Computed values

Formula; Symmetry; Method; Result
orthorhombic CuPtIrS4; Imma, No. 74; r²SCAN; "m*_DOS (electrons) 0.31 m₀; conduction band effective density of states Nc at room temperature 4.4e+18 cm^-3; energy separation between the two lowest conduction bands 0.08 eV; hole effective mass 1.2 m₀; effective hole mass for density of states calculations 1.2 m₀; valence band effective density of states Nv at room temperature 3.4e+19 cm^-3"
monoclinic C4H12CoO9; Cc, No. 9; r2SCAN+U+rVV10; "m*_DOS (electrons) 16 m₀; conduction band effective density of states Nc at room temperature 1.7e+21 cm^-3; separation between the lowest conduction band and the next one of the same spin 0.00 eV; opposite-spin CB edge relative to the overall CB minimum 0.03 eV; hole effective mass 24 m₀; effective hole mass for density of states calculations 10 m₀"
monoclinic Ag3PS3; C2/c, No. 15; r²SCAN; "m*_DOS (electrons) 1.1 m₀; conduction band effective density of states Nc at room temperature 2.8e+19 cm^-3; energy separation between the two lowest conduction bands 0.16 eV; hole effective mass 1.3 m₀; effective hole mass for density of states calculations 1.9 m₀; valence band effective density of states Nv at room temperature 6.6e+19 cm^-3"
MnNb(PO4)2; P21/m; r2SCAN+U; "m*_DOS (electrons) 7.4 m₀; conduction band effective density of states Nc at room temperature 5e+20 cm^-3; separation between the lowest conduction band and the next one of the same spin 0.00 eV; opposite-spin CB edge relative to the overall CB minimum 0.47 eV; hole effective mass 8.8 m₀; effective hole mass for density of states calculations 6.8 m₀"
monoclinic Fe3TeO8; P2, No. 3; r2SCAN+U; "m*_DOS (electrons) 0.62 m₀; conduction band effective density of states Nc at room temperature 1.2e+19 cm^-3; separation between the lowest conduction band and the next one of the same spin 2.41 eV; opposite-spin CB edge relative to the overall CB minimum 1.64 eV; hole effective mass 1.4 m₀; effective hole mass for density of states calculations 2.3 m₀"
tetragonal Ca2PbSnTe4; I4/mmm, No. 139; r2SCAN+rVV10; "m*_DOS (electrons) 0.37 m₀; conduction band effective density of states Nc at room temperature 5.6e+18 cm^-3; energy separation between the two lowest conduction bands 0.05 eV; hole effective mass 0.095 m₀; effective hole mass for density of states calculations 0.14 m₀; valence band effective density of states Nv at room temperature 1.3e+18 cm^-3"
monoclinic CsSc(CO3)2; C2/c, No. 15; r²SCAN; "m*_DOS (electrons) 1.2 m₀; conduction band effective density of states Nc at room temperature 3.2e+19 cm^-3; energy separation between the two lowest conduction bands 0.17 eV; hole effective mass 4.9 m₀; effective hole mass for density of states calculations 7.4 m₀; valence band effective density of states Nv at room temperature 5e+20 cm^-3"
C3H3BrN2; P21/c; r2SCAN+rVV10; "m*_DOS (electrons) 4.0 m₀; conduction band effective density of states Nc at room temperature 2e+20 cm^-3; energy separation between the two lowest conduction bands 0.03 eV; hole effective mass 11 m₀; effective hole mass for density of states calculations 12 m₀; valence band effective density of states Nv at room temperature 1.1e+21 cm^-3"
monoclinic K2Hg3Si2S8; C2, No. 5; r2SCAN+rVV10; "m*_DOS (electrons) 0.50 m₀; conduction band effective density of states Nc at room temperature 8.9e+18 cm^-3; energy separation between the two lowest conduction bands 0.58 eV; hole effective mass 0.81 m₀; effective hole mass for density of states calculations 0.81 m₀; valence band effective density of states Nv at room temperature 1.8e+19 cm^-3"
monoclinic Sr2VO(AsO4)2; Cc, No. 9; r2SCAN+U; "m*_DOS (electrons) 5.2 m₀; conduction band effective density of states Nc at room temperature 3e+20 cm^-3; separation between the lowest conduction band and the next one of the same spin 0.02 eV; opposite-spin CB edge relative to the overall CB minimum 0.77 eV; hole effective mass 11 m₀; effective hole mass for density of states calculations 10 m₀"
trigonal GdYO2S; P3m1, No. 156; r²SCAN; "m*_DOS (electrons) 1.4 m₀; conduction band effective density of states Nc at room temperature 4.2e+19 cm^-3; separation between the lowest conduction band and the next one of the same spin 0.16 eV; hole effective mass 1.2 m₀; effective hole mass for density of states calculations 3.0 m₀; valence band effective density of states Nv at room temperature 1.3e+20 cm^-3"
MnGaIrO6; C2/c; r2SCAN+U; "m*_DOS (electrons) 1.5 m₀; conduction band effective density of states Nc at room temperature 4.6e+19 cm^-3; separation between the lowest conduction band and the next one of the same spin 0.26 eV; hole effective mass 1.6 m₀; effective hole mass for density of states calculations 1.5 m₀; valence band effective density of states Nv at room temperature 4.7e+19 cm^-3"